First-principles data

Calculations on a two-dimensional (2D) nanosheet of As<sub>2</sub>Sb<sub>2</sub>SeS<sub>5</sub> with revPBE (remark: doubtful) yield a VBM depth below vacuum of 5.00 eV.
Calculations on the point defect V<sub>N</sub><sup>×</sup> in Al<sub>6</sub>C<sub>3</sub>N<sub>2</sub> in R-3m (simulation box of 33 atoms) with DFT (r2SCAN) (remark: doubtful) yield a total magnetic moment per cell of 0.125 μ_B and a largest single-site spin moment (m<sub>max</sub>) of 0.010 μ_B.